DFT results

Al3Ti (I4/mmm, No. 139), nickel substituting for aluminum (NiAl), the 4d Al site, D022 structure / PBEsol (remark: not checked against measurements) / formation energy relative to that of Ni's most stable site (extreme Al-rich limit, where a native defect costs no energy): 1.42 eV / formation energy relative to that of Ni's most stable site (extreme Ti-rich limit, where a native defect costs no energy): 0.00 eV / formation energy relative to that of Ni's most stable site (chemical potentials midway between their two extremes): 0.17 eV
Ru2Al3 (I4/mmm, No. 139), nickel substituting for aluminum (NiAl), the 2a Al site / PBEsol (remark: not checked against measurements) / formation energy relative to that of Ni's most stable site (extreme Ru-rich limit, where a native defect costs no energy): 0.28 eV / formation energy relative to that of Ni's most stable site (extreme Al-rich limit, where a native defect costs no energy): 2.98 eV / formation energy relative to that of Ni's most stable site (chemical potentials midway between their two extremes): 1.17 eV